Al₄NiSc₂Si₂, (001) surface slab, film thickness ~9 Å, plane indexed on the ordered lattice, Mg replacing the outermost Sc atoms | DFT (r2SCAN) (remark: doubtful) | electronic density of states near the Fermi level (within about 0.2 eV) 0.240 states/eV per atom
GaZnMg₄ [P4/mmm, tetragonal] | PET-OMat-S (machine-learned potential) | second-order elastic constant C44 23.36 GPa | Poisson's ratio (Hill) 0.320 | polycrystalline P-wave velocity 4.451 km s⁻¹ | transverse acoustic velocity v_T in polycrystalline form 2.291 km s⁻¹ | Debye temperature from elastic wave velocities 280.2 K
Al₂Pt₇CaSr₂ [R3̄m, rhombohedral], Pb_Al, 25% Pb doping | revTPSS | electronic density of states near the Fermi level (within about 0.4 eV) 0.408 states/eV per atom
Li3CeSb2 [P-3m1], (10-10) surface, 11.8 Å film | PBEsol+SOC | workfunction 3.54 eV